Simulation summary

Formula  System  Functional  Remark  C_Q (e²qQ/h) of ¹⁷O [MHz]
low-density amorphous InGaZnO₄ (5.53 g/cm³)  O atom (bonded to 4 In; 3.03 Å from the defect) at an O vacancy holding one H (charge +1; as H on metal; the missing O was bonded to 2 In and 1 Ga; nearest metals Ga at 2.0 Å, In at 2.1 Å, In at 2.7 Å, Ga at 3.0 Å and Zn at 3.3 Å)  LAK on r²SCAN geometries  such values missed their lab check; a learned potential made the glass  -2.15